First-principles data

[r2SCAN with HSE06 band edges] polar orthorhombic ZrO₂, In on the Zr site (In_Zr), in the growth that favours it most, with chemical potentials relative to the elements of -2.98 eV for In and -8.99 eV for Zr (remark: not checked against measurements): ΔE_f(q = +1) with the Fermi energy at the VBM = 1.32 eV, ΔE_f(q = -1) with the Fermi energy at the VBM = 2.83 eV, defect formation energy at mid-gap = 0.08 eV
[r2SCAN with HSE06 band edges] c-BP, Cr interstitial (Crᵢ), in the growth that favours it most, with chemical potentials relative to the elements of -0.47 eV for Cr (remark: a lower state may be missing; an unsure finite-size correction; not checked against measurements): ΔE_f(q = +2) with the Fermi energy at the VBM = 3.72 eV
[r2SCAN with HSE06 band edges] AlN, Co on the Al site (Co_Al), in the growth that favours it most, with chemical potentials relative to the elements of 0 eV for Co and -2.23 eV for Al (remark: not checked against measurements): ΔE_f(q = +2) with the Fermi energy at the VBM = 0.77 eV, ΔE_f(q = +1) with the Fermi energy at the VBM = 1.29 eV, ΔE_f(q = 0) with the Fermi energy at the VBM = 2.48 eV, ΔE_f(q = -1) with the Fermi energy at the VBM = 4.96 eV, ΔE_f(q = -2) with the Fermi energy at the VBM = 10.33 eV, defect formation energy at mid-gap = 2.16 eV
[r2SCAN+rVV10 with HSE06 band edges + a hydrogenic model with r2SCAN's band mass] alpha-GeTe in R3m, N on Te's site, in the growth that favours it most, with chemical potentials relative to the elements of -1.03 eV for N and -0.08 eV for Te (remark: not checked against measurements): ΔE_f(q = 0) with the Fermi energy at the VBM = 2.57 eV
[r2SCAN with HSE06 band edges] tetragonal BaTiO₃ in P4mm, Ga on the Ba site (Ga_Ba), in the growth that favours it most, with chemical potentials relative to the elements of 0 eV for Ga and -3.34 eV for Ba (remark: the perfect host is probably unstable at 0 K; not checked against measurements): ΔE_f(q = +1) with the Fermi energy at the VBM = -0.80 eV, ΔE_f(q = -1) with the Fermi energy at the VBM = 4.70 eV, defect formation energy at mid-gap = 0.86 eV
[r2SCAN+rVV10 with HSE06 band edges] BiSbTe₃ in P2/m, La on the Bi site (La_Bi), an ordered alloy, in the growth that favours it most, with chemical potentials relative to the elements of -4.46 eV for La and -0.34 eV for Bi (remark: an unsure finite-size correction; not checked against measurements): ΔE_f(q = 0) with the Fermi energy at the VBM = 0.71 eV, defect formation energy at mid-gap = 0.71 eV
[r2SCAN with HSE06 band edges + a hydrogenic model with r2SCAN's band mass] rutile SnO2 in P42/mnm, interstitial Pt, in the growth that favours it most, with chemical potentials relative to the elements of 0 eV for Pt (remark: a lower state may be missing; not checked against measurements): ΔE_f(q = +1) with the Fermi energy at the VBM = 3.16 eV, ΔE_f(q = 0) with the Fermi energy at the VBM = 5.99 eV
[hybrid DFT (HSE06)] GaN, Ta interstitial (Taᵢ), with the pure elements as reservoirs (remark: a lower state may be missing; an unsure finite-size correction; a hybrid suits this metal reservoir poorly; not checked against measurements): ΔE_f(q = +5) with the Fermi energy at the VBM = -0.28 eV